- LiCdPSe4 (I-4), neutral P vacancy, 35-atom cell: r²SCAN50 (remark: doubtful) theoretical widest gap near the Fermi level 3.520 eV
- tetragonal CN2Zn(110) surface (I-42d), slab thickness = 6.2 Å: GGA-PBEsol (remark: doubtful: the cells may differ in a second way, such as a distortion that only some of them made, so their differences needn't come from the stated change) ionization energy 6.23 eV
- tetragonal CrPt(101) surface (P4/mmm), slab thickness = 10.8 Å: GGA-PBEsol (remark: not the ground state; doubtful) work function 5.12 eV
- monoclinic Ge2STe(110) surface (P21/m), slab thickness = 16.4 Å: r²SCAN electron affinity 4.23 eV
- BaCaPb (Pnma), Bi substituting for Pb, 1 in 8: r²SCAN (remark: doubtful) net spin moment of the cell 0.218 μB, largest spin moment on one atom 0.004 μB
- tetragonal Ge3PdSr (I4mm), gold substituting for palladium (AuPd), on 1 of 5 sublattice sites: GGA-PBEsol density of states within about 0.4 eV of the Fermi level 0.316 states/eV per atom
- Zr6FeGa2 (P-62m): r²SCAN density of states within about 0.4 eV of the Fermi level 1.014 states/eV per atom
- güggenite (Cu2MgO3), aluminum substituting for magnesium (AlMg), on 1 of 8 sublattice sites: GGA-PBEsol density of states within about 0.4 eV of the Fermi level 0.403 states/eV per atom
- rhombohedral GdKS2(11-20) surface (R-3m), slab thickness = 4.0 Å: GGA-PBEsol surface energy 0.59 J/m2
- rhombohedral Cd2S2Te3Zn3(11-20) surface (R3m), slab thickness = 6.3 Å: r²SCAN surface energy 0.29 J/m2
- monoclinic HgSe3Zn2(010) surface (Cc), slab thickness = 18.5 Å: LDA ionization energy 5.64 eV
- tetragonal Ag4Cu (P4/mmm): vdW-DF3-opt1 density of states within about 0.2 eV of the Fermi level 0.284 states/eV per atom